Computed values

crystal & system & functional & remark & Hf–N bond length of the newly formed bond in the product [Å] \\
\hline
aminated m-HfO2(001) with 3.8 bridging NH2/nm² and 3.8 bridging OH/nm² & reaction N-H* + HfCl4 → N-HfCl3* + HCl, 1.06 nm² surface unit cell & r2SCAN+rVV10 & the slab has a lower form & 2.06 \\